Simulation summary

compound	symmetry	method	result	experiment
Sc3CO2	#12	r²SCAN	ρ_calc 4.28 g/cm^3; E_hull (compound itself excluded from the hull) -11 meV atom⁻¹; cohesive energy (E_coh) 6.79 eV atom⁻¹; density of states at the Fermi level 0.22 per eV per atom	-
magnesium silicon nitride	#166	r²SCAN	ρ_calc 3.98 g/cm^3; E_hull (compound itself excluded from the hull) 291 meV atom⁻¹; cohesive energy (E_coh) 5.07 eV atom⁻¹	MgSiN2 (Pna21): density = 3.12 g/cm³ (X-ray density, X-ray powder diffraction)
Ta3V3MoSe14	#146	r²SCAN+D4	ρ_calc 6.89 g/cm^3; E_hull (compound itself excluded from the hull) 31 meV atom⁻¹	-
CoNi3Pt2	#10	r²SCAN	ρ_calc 13.90 g/cm^3; E_hull (compound itself excluded from the hull) 23 meV atom⁻¹; cohesive energy (E_coh) 5.10 eV atom⁻¹; density of states at the Fermi level 0.76 per eV per atom	-